DFT results

Within HSE06, ZnCdHg2SeS2Te (space group Pm) (remark: doubtful: it includes the strain energy of another functional's geometry) is found to have a ΔH_mix relative to Cd2Hg2SeS2Te (Pm) and Zn2Hg2SeS2Te (Pm) of 2.076 meV atom⁻¹.